Calculated properties

* bare (0001) face of ruthenium, reaction SiH2(NEt2)2 → C8H21N2Si* + H* (by C-H scission; SiH2(NEt2)2 = bis(diethylamino)silane) at a full inhibitor layer of (dimethylamino)trimethylsilane (bound by SiMe3(NMe2) → SiC5H14N* + ½ H2; 1.9 per nm²), 1.57 nm² cell, gas at 10 Pa: transition-state theory on optB88-vdW//r²SCAN+rVV10 (remark: not checked against measurements; an unconfirmed saddle; assumes that the H is carried off; the inhibitors move aside, over an unknown barrier; with estimated vibrations) log₁₀ of the net reaction rate per surface site (s⁻¹) at 150 °C, side reactions ignored -4.4, log₁₀ of the net reaction rate per surface site (s⁻¹) at 250 °C, side reactions ignored -4.2, log₁₀ of the net reaction rate per surface site (s⁻¹) at 350 °C, side reactions ignored -4.1
* amorphous Si3N4 surface with 4.3 NH2 nm⁻² and 4.3 NH nm⁻², reaction N-H* + RuCp2 → N-Ru(C5H5)* + CpH (RuCp2 = bis(cyclopentadienyl)ruthenium), 1.16 nm² cell, gas at 10 Pa: transition-state theory on ωB97M-V//r²SCAN+rVV10 (remark: r2SCAN+rVV10 missed its lab check on sticking probabilities; its edge-sharing tetrahedra may be unusually reactive; one patch of a glass that a learned potential made; the slab has a lower form) log₁₀ of the net reaction rate per surface site (s⁻¹) at 150 °C, side reactions ignored -25.4, log₁₀ of the net reaction rate per surface site (s⁻¹) at 250 °C, side reactions ignored -20.6, log₁₀ of the net reaction rate per surface site (s⁻¹) at 350 °C, side reactions ignored -17.4, log₁₀ of the net reaction rate per surface site (s⁻¹) at 450 °C, side reactions ignored -15.0
* bare (111) face of copper, reaction nPrCOOH → C4H7O2* + H* (by C-H scission; nPrCOOH = butanoic acid), 0.88 nm² cell, gas at 10 Pa: transition-state theory on rev-vdW-DF2//r²SCAN+rVV10 (remark: this method missed its lab check on sticking probabilities; assumes that the H is carried off; with estimated vibrations) log₁₀ of the net reaction rate per surface site (s⁻¹) at 150 °C, side reactions ignored -8.1, log₁₀ of the net reaction rate per surface site (s⁻¹) at 250 °C, side reactions ignored -6.5, log₁₀ of the net reaction rate per surface site (s⁻¹) at 350 °C, side reactions ignored -5.4, log₁₀ of the net reaction rate per surface site (s⁻¹) at 450 °C, side reactions ignored -4.6
* methylated amorphous SiO2 (a model of SiOCH), with 2.8 Si-CH3 and 1.4 OH per nm², reaction O-[C10H23Si]* + Ru(EtCp)2 → O-Ru(EtCp)* + [C10H23Si]EtCp (Ru(EtCp)2 = bis(ethylcyclopentadienyl)ruthenium) at a full inhibitor layer of (dimethylamino)dimethyl(octyl)silane (bound by SiMe2(nOct)(NMe2) + H* → SiC10H23* + C2H7N; 0.7 per nm²), 1.45 nm² cell, gas at 10 Pa: transition-state theory on rev-vdW-DF2//r²SCAN+rVV10 (remark: not checked against measurements; a higher saddle may lie on the way; from a constrained structure, not a true saddle; one patch of a glass that a learned potential made; the slab may have a lower form; with estimated vibrations) log₁₀ of the net reaction rate per surface site (s⁻¹) at 150 °C, side reactions ignored -37.9, log₁₀ of the net reaction rate per surface site (s⁻¹) at 250 °C, side reactions ignored -29.7, log₁₀ of the net reaction rate per surface site (s⁻¹) at 350 °C, side reactions ignored -24.6
* amorphous TiO2 film surface with an areal OH density of 4.1/nm², reaction OH* + BuPO3H2 → O2P(OH)Bu* + H2O (BuPO3H2 = butylphosphonic acid), 1.46 nm² cell, gas at 10 Pa: transition-state theory on HSE06-D3(BJ)//r²SCAN+rVV10 (remark: r2SCAN+rVV10 missed its lab check on sticking probabilities; an upper limit; no saddle was found; one patch of a glass that a learned potential made; other bonds change too; the path is probably at a poor site; with estimated vibrations) log₁₀ of the net reaction rate per surface site (s⁻¹) at 150 °C, side reactions ignored 4.3, log₁₀ of the net reaction rate per surface site (s⁻¹) at 250 °C, side reactions ignored 4.3, log₁₀ of the net reaction rate per surface site (s⁻¹) at 350 °C, side reactions ignored 4.3, log₁₀ of the net reaction rate per surface site (s⁻¹) at 450 °C, side reactions ignored 4.2
* bare W(110), reaction pyridine → C5H4N* + H* (by C-H scission), 1.13 nm² cell, gas at 10 Pa: transition-state theory on rev-vdW-DF2//r²SCAN+rVV10 (remark: this method missed its lab check on sticking probabilities; assumes that the H is carried off) log₁₀ of the net reaction rate per surface site (s⁻¹) at 150 °C, side reactions ignored 4.5, log₁₀ of the net reaction rate per surface site (s⁻¹) at 250 °C, side reactions ignored 4.4, log₁₀ of the net reaction rate per surface site (s⁻¹) at 350 °C, side reactions ignored 4.4, log₁₀ of the net reaction rate per surface site (s⁻¹) at 450 °C, side reactions ignored 4.3
* pristine TiN(100), reaction MoO2Cl2 → MoO2Cl* + Cl* at a full inhibitor layer of hexanethiol (bound by HexSH → C6H13S* + ½ H2; 5.6 per nm²), 1.78 nm² cell, gas at 10 Pa: transition-state theory on rev-vdW-DF2//r²SCAN+rVV10 (remark: not checked against measurements; from a constrained structure, not a true saddle; its electronic state is in doubt; other bonds change too; the inhibitors move aside, over an unknown barrier; the top may be a constrained point on the way into the layer; with estimated vibrations) log₁₀ of the net reaction rate per surface site (s⁻¹) at 250 °C, side reactions ignored -20.2, log₁₀ of the net reaction rate per surface site (s⁻¹) at 400 °C, side reactions ignored -15.8, log₁₀ of the net reaction rate per surface site (s⁻¹) at 550 °C, side reactions ignored -13.0
* bare amorphous Al2O3, reaction O-[C4H12NSi]* + HfCl4 → O-HfCl3* + [C4H12NSi]Cl* at a full inhibitor layer of (dimethylamino)trimethylsilane (bound by SiMe3(NMe2) → SiC4H12N* + CH3*; 0.9 per nm²), 1.11 nm² cell, gas at 10 Pa: transition-state theory on optB88-vdW//r²SCAN+rVV10 (remark: not checked against measurements; from a constrained structure, not a true saddle; one patch of a glass that a learned potential made; the product can fall back, so it assumes a further step that takes 1 s; with estimated vibrations) log₁₀ of the net reaction rate per surface site (s⁻¹) at 150 °C, side reactions ignored -16.1, log₁₀ of the net reaction rate per surface site (s⁻¹) at 250 °C, side reactions ignored -10.5, log₁₀ of the net reaction rate per surface site (s⁻¹) at 350 °C, side reactions ignored -7.8
* amorphous HfO2 film surface with an areal OH density of 6.7/nm², reaction O-H* + HfCpCl3 → O-Hf(C5H5)Cl2* + HCl (HfCpCl3 = trichloro(cyclopentadienyl)hafnium) at a full inhibitor layer of (dimethylamino)trimethylsilane (bound by SiMe3(NMe2) + H* → SiC3H9* + C2H7N; 2.5 per nm²), less one molecule per cell,, 1.19 nm² cell, gas at 10 Pa: transition-state theory on HSE06-D3(BJ)//r²SCAN+rVV10 (remark: not checked against measurements; one patch of a glass that a learned potential made; with estimated vibrations) log₁₀ of the net reaction rate per surface site (s⁻¹) at 150 °C, side reactions ignored -0.2, log₁₀ of the net reaction rate per surface site (s⁻¹) at 250 °C, side reactions ignored 1.4, log₁₀ of the net reaction rate per surface site (s⁻¹) at 350 °C, side reactions ignored 0.9
* Cu native-oxide surrogate, Cu2O(100) with 5.6 bridging OH per square nanometer, reaction Ru(EtCp)2 → C14H17Ru* + H* (by C-H scission, and then H2O leaves to the gas, taking the surface's OH with it; Ru(EtCp)2 = bis(ethylcyclopentadienyl)ruthenium), 1.43 nm² cell, gas at 10 Pa: transition-state theory on optB88-vdW//r²SCAN+rVV10 (remark: r2SCAN+rVV10 missed its lab check on sticking probabilities; an upper limit) log₁₀ of the net reaction rate per surface site (s⁻¹) at 150 °C, side reactions ignored -5.5, log₁₀ of the net reaction rate per surface site (s⁻¹) at 250 °C, side reactions ignored -4.5, log₁₀ of the net reaction rate per surface site (s⁻¹) at 350 °C, side reactions ignored -3.8, log₁₀ of the net reaction rate per surface site (s⁻¹) at 450 °C, side reactions ignored -3.3
* amorphous Ta2O5 film surface with an areal OH density of 4.7/nm², reaction O-H* + Ru(acac)2(CO)2 → O-Ru(acac)(CO)2* + Hacac (Ru(acac)2(CO)2 = bis(acetylacetonato)dicarbonylruthenium), 1.27 nm² cell, gas at 10 Pa: transition-state theory on r²SCAN+rVV10 (remark: this method missed its lab check on sticking probabilities; crowded by its periodic images; one patch of a glass that a learned potential made; the saddle may be that of another motion; the slab has a lower form) log₁₀ of the net reaction rate per surface site (s⁻¹) at 150 °C, side reactions ignored -3.2, log₁₀ of the net reaction rate per surface site (s⁻¹) at 250 °C, side reactions ignored -1.5, log₁₀ of the net reaction rate per surface site (s⁻¹) at 350 °C, side reactions ignored -1.9, log₁₀ of the net reaction rate per surface site (s⁻¹) at 450 °C, side reactions ignored -2.1
* hydroxylated (-111) surface of monoclinic ZrO2, with 4.5 bridging OH groups per nm², reaction O-H* + Ru(EtCp)2 → O-Ru(EtCp)* + EtCpH (Ru(EtCp)2 = bis(ethylcyclopentadienyl)ruthenium) at a full inhibitor layer of ethanol (bound by EtOH + OH* → C2H5O* + H2O; 4.5 per nm²), less one molecule per cell,, 1.33 nm² cell, gas at 10 Pa: transition-state theory on rev-vdW-DF2//r²SCAN+rVV10 (remark: not checked against measurements; with estimated vibrations) log₁₀ of the net reaction rate per surface site (s⁻¹) at 150 °C, side reactions ignored -21.6, log₁₀ of the net reaction rate per surface site (s⁻¹) at 250 °C, side reactions ignored -17.8, log₁₀ of the net reaction rate per surface site (s⁻¹) at 350 °C, side reactions ignored -15.2